Calculations on HfCl4 adsorbed on a full inhibitor layer of 3-hexyne (bound by hexyne → C6H9* + ½ H2; 3.2 per nm²), less one molecule per cell, on bare ruthenium(0001) (1.57 nm² supercell) with rev-vdW-DF2//r2SCAN+rVV10 (remark: not checked against measurements; it binds more strongly between the inhibitors) yield a molecular adsorption energy (negative if bound) of -0.36 eV.
Calculations on (cyclopentadienyl)tris(dimethylamido)hafnium adsorbed on a full inhibitor layer of 1,3-dimethylimidazol-2-ylidene (bound by IMe + H* → C5H9N2*; 0.8 per nm²) on amorphous HfO2 with 6.7 OH per nm² (1.19 nm² cell) with optB88-vdW//r2SCAN+rVV10 (remark: not checked against measurements; it binds more strongly between the inhibitors; one patch of a glass that a learned potential made) yield a molecular adsorption energy (negative if bound) of -1.37 eV.
Calculations on tetrakis(dimethylamido)molybdenum adsorbed on a full inhibitor layer of acetic acid (bound by AcOH → C2H3O2* + ½ H2; 5.6 per nm²) on pristine TiN(100) (1.78 nm² supercell) with rev-vdW-DF2//r2SCAN+rVV10 (remark: not checked against measurements; its electronic state is in doubt) yield a molecular adsorption energy (negative if bound) of -0.43 eV.
With rev-vdW-DF2//r2SCAN+rVV10, we obtain for WCl5 adsorbed on a full inhibitor layer of aniline (bound by aniline + OH* → C6H6N* + H2O; 4.5 per nm²) on amorphous Al2O3 film surface with an areal OH density of 7.2/nm² (1.11 nm² supercell) (remark: not checked against measurements; one patch of a glass that a learned potential made; the slab has a lower form) a molecular adsorption energy (negative if bound) of -0.42 eV.
Calculations on tricarbonyl(2,3-dimethylbutadiene)ruthenium adsorbed on H/Si(100)-(2×1) at one H per dimer atom (1.18 nm² supercell) with HSE06-D3(BJ)//r2SCAN+rVV10 (remark: not checked against measurements) yield a molecular adsorption energy (negative if bound) of -0.68 eV.
Calculations on tricarbonyl(2,3-dimethylbutadiene)ruthenium adsorbed on amorphous Si3N4 surface with 4.3 NH2 nm⁻² and 4.3 NH nm⁻² (1.16 nm² supercell) with rev-vdW-DF2//r2SCAN+rVV10 (remark: not checked against measurements; one patch of a glass that a learned potential made; the slab has a lower form) yield a molecular adsorption energy (negative if bound) of -0.67 eV.
With rev-vdW-DF2//r2SCAN+rVV10, we obtain for bis(tert-butylimido)bis(dimethylamido)molybdenum adsorbed on bare Mo(110) (1.54 nm² cell) (remark: this method missed its lab check on desorption) a molecular adsorption energy (negative if bound) of -4.66 eV.
Calculations on (cyclopentadienyl)tris(dimethylamido)hafnium adsorbed on a full inhibitor layer of acetic acid (bound by AcOH → C2H3O2* + ½ H2; 6.7 per nm²) on bare copper(111) (1.48 nm² supercell) with r2SCAN+rVV10 (remark: not checked against measurements) yield a molecular adsorption energy (negative if bound) of -0.56 eV.
With HSE06-D3(BJ)//r2SCAN+rVV10, we obtain for bis(ethylcyclopentadienyl)ruthenium adsorbed on a full inhibitor layer of acetic acid (bound by AcOH + OH* → C2H3O2* + H2O; 4.1 per nm²), less one molecule per cell, on amorphous TiO2 film surface with an areal OH density of 4.1/nm² (1.46 nm² supercell) (remark: not checked against measurements; one patch of a glass that a learned potential made) a molecular adsorption energy (negative if bound) of -1.27 eV.
With r2SCAN+rVV10, we obtain for (benzene)(1,3-cyclohexadiene)ruthenium adsorbed on methylated a-SiO2 (SiOCH model) with 2.8 Si-CH3 and 1.4 OH per nm² (1.45 nm² supercell) (remark: not checked against measurements; one patch of a glass that a learned potential made; the slab may have a lower form) a molecular adsorption energy (negative if bound) of -0.82 eV.
Calculations on tetrakis(dimethylamido)hafnium adsorbed on a full inhibitor layer of CF3COOH (bound by CF3COOH → C2OF3* + O* + ½ H2; 3.4 per nm²), less one molecule per cell, on bare tungsten(110) (1.48 nm² supercell) with r2SCAN+rVV10 (remark: not checked against measurements; the adsorbed precursor is ionized, so this holds only at about one per cell) yield a molecular adsorption energy (negative if bound) of -1.46 eV.
With rev-vdW-DF2//r2SCAN+rVV10, we obtain for H2O adsorbed on a full inhibitor layer of acetic acid (bound by AcOH + OH* → C2H3O2* + H2O; 4.5 per nm²) on hydroxylated monoclinic ZrO2(-111) with 4.5 bridging OH nm⁻² (1.33 nm² supercell) (remark: r2SCAN+rVV10 missed its lab check on layers' densities and losses) a molecular adsorption energy (negative if bound) of -1.09 eV.
With optB88-vdW//r2SCAN+rVV10, we obtain for MoCl5 adsorbed on model of the native oxide film on cobalt, wurtzite CoO(0001) with bridging OH at a surface density of 5.7 nm⁻² (1.40 nm² supercell) (remark: not checked against measurements; includes a rearrangement of the surface; this method nearly closes the oxide's gap) a molecular adsorption energy (negative if bound) of -4.30 eV.
Calculations on tricarbonyl(trimethylenemethane)ruthenium adsorbed on AlN(0001) with 3/4 ML NH2 and 1/4 ML NH3 on the top-layer Al atoms (1.00 nm² supercell) with optB88-vdW//r2SCAN+rVV10 (remark: not checked against measurements; the polar slab has an unscreened field) yield a molecular adsorption energy (negative if bound) of -0.63 eV.
With rev-vdW-DF2//r2SCAN+rVV10, we obtain for MoCl5 adsorbed on a full inhibitor layer of bis(dimethylamino)dimethylsilane (bound by SiMe2(NMe2)2 + H* → SiC4H12N* + C2H7N; 3.1 per nm²), less one molecule per cell, on amorphous Ta2O5 film surface with an areal OH density of 4.7/nm² (1.27 nm² supercell) (remark: not checked against measurements; one patch of a glass that a learned potential made; the adsorbed precursor is ionized, so this holds only at about one per cell; the slab has a lower form) a molecular adsorption energy (negative if bound) of -0.85 eV.
Calculations on acetic acid adsorbed on bare C54-TiSi2(001) (1.57 nm² cell) with rev-vdW-DF2//r2SCAN+rVV10 (remark: not checked against measurements; includes a rearrangement of the surface; the slab has a lower form) yield a molecular adsorption energy (negative if bound) of -2.06 eV.